At the r2SCAN meta-GGA level, YAg2O4 (C2/c) shows an average volume per atom of 12.6 Å³/atom.
According to r²SCAN+U, Mn₃PdF₈ (No. 3) has a bulk modulus K of 88 GPa.
At the r2SCAN meta-GGA level, TiMo₂Fe₂Ru₄Zn₂Sb (No. 139) shows a maximum local magnetic moment of 2.00 μ_B, a spontaneous magnetization of 0.00 T, a magnitude of the spin polarization at the Fermi level of 0.00 % and an energy by which FM order is favored over the best competing order of -13 meV per magnetic atom.
According to r²SCAN+rVV10, Be2AsN3 (Cmc21) has a shear modulus of 166 GPa and an elastic modulus (E) of 393 GPa.
At the r²SCAN+U level, CaCu₅O₆ (No. 131) shows a formation energy from the elements of -1.12 eV/atom.
According to r2SCAN meta-GGA, Sc₃VFe₅ (No. 15) has a formation energy from the elements of -0.15 eV/atom.
According to r²SCAN+rVV10, Cd₂AlAsS₂ (No. 44) has an average volume per atom of 24.0 Å³/atom.
At the HSE06 hybrid DFT level, niobyl phosphate (NbO(PO₄)) (No. 92) shows a theoretical direct band gap of 4.17 eV.